wurtzite gallium nitride, As dopant on a N site (As_N) by DD-RSH-CAM (remark: a charge may not be stable) => upper limit of the stable charge-state range 3 e
zinc-blende GaP [F-43m], Co on Ga's site by HSE06 (remark: this method missed its lab check) => upper limit of the stable charge-state range 0.00 e
cubic indium oxide, interstitial Li (Li_i) by r2SCAN with HSE06 band edges (remark: a lower state may be missing) => upper limit of the stable charge-state range 1 e, lower limit of the stable charge states 0.00 e
cubic BAs [F-43m], interstitial Al by HSE06 (remark: a lower state may be missing; this method missed its lab check) => upper limit of the stable charge-state range 3 e, lower limit of the stable charge states 0.00 e
tetragonal perovskite barium titanate, Mo dopant on a Ti site (Mo_Ti) by HSE06 (remark: the perfect host is probably unstable at 0 K; a further charge may be stable) => upper limit of the stable charge-state range 2 e, lower limit of the stable charge states -3 e
zinc-blende indium phosphide, Nb dopant on an In site (Nb_In) by DD-RSH-CAM (remark: a charge may not be stable) => upper limit of the stable charge-state range 2 e
orthorhombic disilicon dinitride oxide [Cmc21], Cu dopant on a Si site (Cu_Si) by DD-RSH-CAM (remark: this method missed its lab check) => upper limit of the stable charge-state range 1 e
rhombohedral yttrium oxyfluoride, interstitial B (B_i) by DD-RSH-CAM (remark: a lower state may be missing; this method missed its lab check) => upper limit of the stable charge-state range 3 e, lower limit of the stable charge states -3 e
monoclinic gallium oxide, Re dopant on a Ga site (Re_Ga), 4i Wyckoff site, 6 O neighbours, mean distance 2.00 Å by r2SCAN with HSE06 band edges (remark: the carriers may be the host's own; a charge may not be stable; a further charge may be stable) => upper limit of the stable charge-state range 4 e
α-tin monoxide, Si dopant on a Sn site (Si_Sn) by HSE06 (remark: a charge may not be stable; this method missed its lab check) => upper limit of the stable charge-state range 2 e
HfSiO4 [I41/amd], La on Si's site by r2SCAN with HSE06 band edges (remark: a further charge may be stable; this method missed its lab check) => upper limit of the stable charge-state range 3 e, lower limit of the stable charge states -1 e
baddeleyite (zirconia), interstitial Cr (Cr_i) by r2SCAN with HSE06 band edges (remark: a lower state may be missing; the carriers may be the host's own; a charge may not be stable) => upper limit of the stable charge-state range 5 e
monoclinic InAl7N8 [Cm], interstitial Na (Na_i), alloy with ordered site occupancies by HSE06 (remark: a lower state may be missing; this method missed its lab check) => upper limit of the stable charge-state range 1 e, lower limit of the stable charge states 0.00 e
cubic carbon [Fd-3m], substitutional vanadium atom by DD-RSH-CAM (remark: this method missed its lab check) => upper limit of the stable charge-state range 1 e, lower limit of the stable charge states -1 e
triclinic HZO [P-1], interstitial H (H_i), alloy with ordered site occupancies by HSE06 (remark: a lower state may be missing) => upper limit of the stable charge-state range 1 e, lower limit of the stable charge states -1 e
rhombohedral antimony telluride [R-3m], N dopant on a Te site (N_Te), 6c site, 3-fold coordinated by antimony, average site–Sb distance 3.00 Å by r2SCAN+rVV10 with HSE06 band edges (remark: this method missed its lab check) => upper limit of the stable charge-state range 0.00 e, lower limit of the stable charge states -1 e
monoclinic YAl3N4 [Cm], Cl dopant on a N site (Cl_N), atomically ordered alloy, substitution at the 2a Wyckoff site, 4 neighbouring Al atoms, average site–Al distance 2.02 Å by r2SCAN with HSE06 band edges (remark: a lower state may be missing; a further charge may be stable) => upper limit of the stable charge-state range 2 e, lower limit of the stable charge states 1 e
orthorhombic germanium selenide, B dopant on a Ge site (B_Ge) by DD-RSH-CAM (remark: this method missed its lab check) => upper limit of the stable charge-state range 1 e, lower limit of the stable charge states -1 e
2H-molybdenum disulfide, interstitial Al (Al_i) by DD-RSH-CAM (remark: a further charge may be stable; a charge may not be stable; a lower state may be missing; this method missed its lab check) => upper limit of the stable charge-state range 3 e
Pb2ZrTiO6 [R3m], interstitial Cr by r2SCAN with HSE06 band edges (remark: a lower state may be missing; a further charge may be stable) => upper limit of the stable charge-state range 6 e, lower limit of the stable charge states 1 e
zinc-blende AlAs [F-43m], interstitial Cu by r2SCAN with HSE06 band edges (remark: a lower state may be missing) => upper limit of the stable charge-state range 1 e
complex of Mo_Te and an adjacent in-plane V_Te in a free-standing 2H-phase MoTe2 monolayer by HSE06 => largest stable q (signed) 1 e, lower limit of the stable charge-state range -1 e
rhombohedral indium gallium zinc oxide [R3m], Ag dopant on a Ga site (Ag_Ga) by r2SCAN with HSE06 band edges (remark: a further charge may be stable) => upper limit of the stable charge-state range 0.00 e, lower limit of the stable charge states -1 e
B-niobium pentoxide [C2/c], C dopant on an O site (C_O), occupying 8f with 2 Nb neighbours at an average 1.94 Å by r2SCAN with HSE06 band edges (remark: a lower state may be missing; a charge may not be stable; a further charge may be stable) => upper limit of the stable charge-state range 6 e
monoclinic GaAl7N8 [Cm], Cd dopant on an Al site (Cd_Al), atomically ordered alloy, substitution at the 2a Wyckoff site, 4 neighbouring N atoms, average site–N distance 1.90 Å by r2SCAN with HSE06 band edges (remark: a further charge may be stable; this method missed its lab check) => upper limit of the stable charge-state range 0.00 e, lower limit of the stable charge states -1 e
ferroelectric LiTaO3 [R3c], interstitial Si by r2SCAN with HSE06 band edges (remark: a lower state may be missing; the guest may have taken a host atom's site; a charge may not be stable; a further charge may be stable) => upper limit of the stable charge-state range 4 e
wurtzite InN [P63mc], interstitial O by r2SCAN with HSE06 band edges (remark: a charge may not be stable; a lower state may be missing; a further charge may be stable; this method missed its lab check) => upper limit of the stable charge-state range 2 e
cuprite (cuprous oxide), C dopant on an O site (C_O) by r2SCAN with HSE06 band edges => upper limit of the stable charge-state range 2 e
2H-tungsten disulfide [P63/mmc], Ti dopant on a W site (Ti_W) by HSE06 (remark: this method missed its lab check) => upper limit of the stable charge-state range 0.00 e, lower limit of the stable charge states -2 e
monoclinic ScAl7N8 [Cm], Zn dopant on a Sc site (Zn_Sc), alloy with ordered site occupancies by HSE06 (remark: a further charge may be stable; not checked against measurements) => upper limit of the stable charge-state range 0.00 e, lower limit of the stable charge states -1 e
zinc-blende InAs [F-43m], Ir on In's site by r2SCAN+rVV10 with HSE06 band edges (remark: a charge may not be stable; a further charge may be stable; this method missed its lab check) => upper limit of the stable charge-state range 2 e
cubic Zn4SeS3 [P-43m], As dopant on a Se site (As_Se), alloy with ordered site occupancies by DD-RSH-CAM (remark: a charge may not be stable; this method missed its lab check) => upper limit of the stable charge-state range 3 e